{"formula": "LiSi2N3", "sg": "Cmc2_1", "xc": "HSE06 hybrid DFT", "calculated direct band gap [eV]": 6.99}
{"formula": "LiSr2Nb3O10", "sg": "I-4m2", "xc": "HSE06 hybrid DFT", "calculated direct band gap [eV]": 3.42}